Computed values

VRu2Be (space group P4/mmm) | r2SCAN | real permittivity ε′ at 633 nm 15 | ε2 at 633 nm 36
orthorhombic Mg5Pd6Si (space group Cmmm, no. 65) | r2SCAN | real permittivity ε′ at 633 nm -8.4 | ε2 at 633 nm 6.3
AsP (space group C2/m) | r²SCAN+rVV10 | real permittivity ε′ at 633 nm 14 | ε2 at 633 nm 3.0
NbPdSn (space group P63/mmc) | r2SCAN | real permittivity ε′ at 633 nm 2.6 | ε2 at 633 nm 15
ScCu5Zn7 (space group Imm2) | r2SCAN | real permittivity ε′ at 633 nm -16 | ε2 at 633 nm 13
tetragonal Au4PdY5 (space group P4/mmm, no. 123) | r2SCAN | real permittivity ε′ at 633 nm -4.3 | ε2 at 633 nm 4.7
cubic MnNiV6 (space group Pm-3, no. 200) | r2SCAN | real permittivity ε′ at 633 nm -11 | ε2 at 633 nm 35
V5Cr4Rh (space group P4/mmm) | r2SCAN | real permittivity ε′ at 633 nm 12 | ε2 at 633 nm 27
orthorhombic NSeTi3 (space group Cmcm, no. 63) | r2SCAN | real permittivity ε′ at 633 nm -2.3 | ε2 at 633 nm 22
orthorhombic Sc5YZn6 (space group Immm, no. 71) | r2SCAN | real permittivity ε′ at 633 nm 0.74 | ε2 at 633 nm 17
cubic GaLi2Rh (space group F-43m, no. 216) | r2SCAN | real permittivity ε′ at 633 nm -11 | ε2 at 633 nm 14
Pd2CuZn8 (space group P-1) | r2SCAN | real permittivity ε′ at 633 nm -11 | ε2 at 633 nm 15
La6Mg23C (space group Fm-3m) | r2SCAN | real permittivity ε′ at 633 nm -16 | ε2 at 633 nm 20
tetragonal Ca2Ge3MgZn4 (space group P-4m2, no. 115) | r2SCAN | real permittivity ε′ at 633 nm 8.1 | ε2 at 633 nm 23
monoclinic Ba2S4SrY (space group P2/m, no. 10) | r²SCAN+rVV10 | real permittivity ε′ at 633 nm 2.2 | ε2 at 633 nm 0.32
tetragonal In2RhZr (space group I4/mmm, no. 139) | r2SCAN | real permittivity ε′ at 633 nm -1.9 | ε2 at 633 nm 27
tetragonal Al8Pt (space group I4/mmm, no. 139) | r2SCAN | real permittivity ε′ at 633 nm -31 | ε2 at 633 nm 27
cubic BaIrSb (space group P213, no. 198) | r²SCAN+rVV10 | real permittivity ε′ at 633 nm 8.8 | ε2 at 633 nm 15
rhombohedral Nb4Ni6Ta3 (space group R-3m, no. 166) | r2SCAN | real permittivity ε′ at 633 nm -2.7 | ε2 at 633 nm 24
tetragonal BiLa2Rh4Sn3 (space group P-4m2, no. 115) | r2SCAN | real permittivity ε′ at 633 nm -0.31 | ε2 at 633 nm 12
monoclinic AgInZn2 (space group Cm, no. 8) | r2SCAN | real permittivity ε′ at 633 nm -22 | ε2 at 633 nm 23
orthorhombic Al3BaNi2 (space group Cmcm, no. 63) | r2SCAN | real permittivity ε′ at 633 nm 0.29 | ε2 at 633 nm 15
orthorhombic FeNbPtRu (space group Pmmm, no. 47) | r2SCAN | real permittivity ε′ at 633 nm 12 | ε2 at 633 nm 41
orthorhombic GaLu3Se2 (space group Immm, no. 71) | r2SCAN | real permittivity ε′ at 633 nm 2.8 | ε2 at 633 nm 11